Simulation summary

Q: What does PBEsol give for Se on N's site in wurtzite AlN in P63mc (charge +1)?
A: The on-site force constant of Se (softest direction) is 17.2 eV/Å², the on-site force constant of Se (intermediate direction) is 18.3 eV/Å² and the on-site force constant of Se (stiffest direction) is 18.3 eV/Å².

Task: estimate the HSE06 result for Se substituting for O in bixbyite indium(III) oxide in Ia-3, #206 (neutral).
Answer: on-site force constant of Se (softest direction) 9.0 eV/Å², on-site force constant of Se (intermediate direction) 11.7 eV/Å² and on-site force constant of Se (stiffest direction) 25.0 eV/Å²